Formula; Case; Method; Remark; Result
monoclinic ZrO2(-111) hydroxylated to 4.5 bridged OH groups/nm²; "surface Zr atom (bonded to 7 O; 1.6 Å below the adsorbate-free surface's top heavy atom) beside intact adsorbed acetone, coverage 0.75 per nm²"; r²SCAN ΔSCF on r²SCAN+rVV10 geometries; "its lab check passed, but had no case like this; its calibration, in a metal, may not carry over; a bond of the surface opens; less sure for a transition metal in a compound"; Zr 3d5/2 binding energy (referenced to the vacuum level of the adsorbate-free surface, calibrated to one measured line) 185.85 eV
bare Cu(111); Zr atom (bonded to 4 N, and to Cu of the surface) of intact adsorbed Zr(NMe2)4, coverage 0.67 per nm²; PBEsol ΔSCF on r²SCAN+rVV10 geometries; "its lab check passed, but had no case like this; its calibration, in a metal, may not carry over; less sure for a transition metal in a compound"; Zr 3d5/2 BE (vs. E_F, one-point calibration to experiment) 180.10 eV
clean Mo(110); Zr atom (bonded to 4 N) of intact adsorbed Zr(NEtMe)4, coverage 0.65 per nm²; RPBE ΔSCF on r²SCAN+rVV10 geometries; "its lab check passed, but had no case like this; its calibration, in a metal, may not carry over; less sure for a transition metal in a compound"; Zr 3d5/2 BE (vs. E_F, one-point calibration to experiment) 179.93 eV
low-cristobalite SiO2 (101) facet terminated by single silanols at 4.9/nm²; "Zr atom (in C6H18N3O3Zr; bonded to 3 N, and to 2 O of the surface) of the adsorbed product of the step O-Zr(NMe2)3* + O3 → O-Zr(NMe2)2(NMeCH2-OOOH)* (earlier: Zr(NMe2)4 binds at O-H and loses NMe2 as HNMe2), coverage 0.61 per nm²"; r²SCAN ΔSCF on r²SCAN+rVV10 geometries; "its lab check passed, but had no case like this; its calibration, in a metal, may not carry over; the product may have lower forms; less sure for a transition metal in a compound"; Zr 3d5/2 binding energy (referenced to the vacuum level of the adsorbate-free surface, calibrated to one measured line) 186.45 eV
hydroxylated (-111) surface of monoclinic HfO2 with 2.3 terminal and 2.3 bridging OH groups per nm²; "Zr atom (in H2O2Zr; bonded to 2 O, and to 2 O of the surface) of the adsorbed product of the step O-H* + O-Zr(OH)3* → (O)2Zr(OH)2* + H2O (earlier: ZrCl4 binds at O-H and loses Cl as HCl, then H2O replaces the grafted group's Cl with OH, releasing HCl (three times)), coverage 0.76 per nm²"; r²SCAN ΔSCF on r²SCAN+rVV10 geometries; "its lab check passed, but had no case like this; its calibration, in a metal, may not carry over; the product may have lower forms; less sure for a transition metal in a compound"; Zr 3d5/2 binding energy (referenced to the vacuum level of the adsorbate-free surface, calibrated to one measured line) 186.94 eV
TiO2(101) (anatase, clean surface); Zr atom (bonded to 4 Cl, and to 3 O of the surface) of intact adsorbed ZrCl4, coverage 0.86 per nm²; PBEsol ΔSCF on r²SCAN+rVV10 geometries; "its lab check passed, but had no case like this; its calibration, in a metal, may not carry over; less sure for a transition metal in a compound"; Zr 3d5/2 binding energy (referenced to the vacuum level of the adsorbate-free surface, calibrated to one measured line) 187.22 eV
clean AlN(10-10) surface; "Zr atom (in C9H17N2Zr; bonded to 2 N and 5 C, and to 2 N and Al of the surface) of reacted ZrCp(NMe2)3 (split into C9H17N2Zr (on Al and N) and C2H6N (on Al)), coverage 0.59 per nm²"; PBEsol ΔSCF on r²SCAN+rVV10 geometries; "its lab check passed, but had no case like this; its calibration, in a metal, may not carry over; other products may be lower; less sure, as electrons probably drifted into a level that the hole pulls down; less sure for a transition metal in a compound"; Zr 3d5/2 binding energy (referenced to the vacuum level of the adsorbate-free surface, calibrated to one measured line) 186.43 eV
clean GaAs(110) surface; Zr atom (bonded to 3 N and 5 C, and to As of the surface) of intact adsorbed ZrCp(NMe2)3, coverage 0.74 per nm²; PBEsol ΔSCF on r²SCAN+rVV10 geometries; "its lab check passed, but had no case like this; its calibration, in a metal, may not carry over; less sure for a transition metal in a compound"; Zr 3d5/2 binding energy (referenced to the vacuum level of the adsorbate-free surface, calibrated to one measured line) 185.57 eV
Ge(100)-2×1 surface saturated with H–Ge–Ge–OH dimers, all oriented the same way within a row; "Zr atom (in C9H17N2Zr; bonded to 2 N and 5 C, and to O of the surface) of the adsorbed product of the step O-H* + ZrCp(NMe2)3 → O-Zr(C5H5)(NMe2)2* + HNMe2, coverage 0.78 per nm²"; r²SCAN ΔSCF on r²SCAN+rVV10 geometries; "its lab check passed, but had no case like this; its calibration, in a metal, may not carry over; the product may have lower forms; less sure for a transition metal in a compound"; Zr 3d5/2 binding energy (referenced to the vacuum level of the adsorbate-free surface, calibrated to one measured line) 185.19 eV